{"formula": "In2AlGaO6", "sg": "R3", "xc": "HSE06", "remark": "doubtful: it includes the strain energy of another functional's geometry", "mixing energy relative to InGaO3 and InAlO3 in the R3c structure [meV/atom]": 3.445}